DFT results

* K2PbSeTe [P2_1/m, monoclinic], neutral antisite tellurium on the selenium sublattice, 40-atom cell, μi = μi(pure element): r2SCAN+rVV10 defect formation energy 0.52 eV
* Cd2Sn3ZnO6 [Cm], neutral Cu interstitial, 24-atom cell, from the pure elements: r2SCAN+rVV10 defect formation energy 1.54 eV
* Pb4SSe2Te [P2/m, monoclinic], neutral antisite lead on the tellurium sublattice, 32-atom cell, μi = μi(pure element): DFT (LDA) (remark: doubtful) defect formation energy 2.09 eV
* Rb2ReCl6 [Fm-3m, cubic], neutral vacancy on the chlorine sublattice, 36-atom cell, μi = μi(pure element): PET-OMat-S (machine-learned potential) (remark: not the ground state) defect formation energy 2.89 eV
* ordered InP0.5As0.5 [Pca2_1, orthorhombic], neutral antisite arsenic on the indium sublattice (next to 1 As and 3 P), 32-atom cell, μi = μi(pure element): SevenNet-l3i5 (machine-learned potential) defect formation energy 0.40 eV
* MgY3C [Pm-3m], neutral Mg vacancy, 40-atom cell, from the pure elements: PET-MAD-S 1.6 (machine-learned potential) defect formation energy 1.64 eV
* NaAu3TiTe4 [P-43m, cubic], neutral antisite sodium on the gold sublattice, 36-atom cell, μi = μi(pure element): rev-vdW-DF2 (remark: doubtful: it includes the strain energy of another functional's geometry) defect formation energy -1.01 eV
* Ti2TaW2N5 [P3m1, trigonal], neutral antisite tantalum on the tungsten sublattice (site 2 of 2), 40-atom cell, μi = μi(pure element): r2SCAN+SOC (remark: doubtful: it includes the strain energy of another functional's geometry) defect formation energy -2.40 eV